Crystal; Space group; System; Functional; Average in-plane true stress at 12% biaxial strain [GPa]; Average in-plane true stress at 14% biaxial strain [GPa]
Al; Fm-3m, #225; biaxial tension, ε_xx = ε_yy, σ_zz = 0, z ⊥ (111); GGA-PBEsol; 6.87; 6.64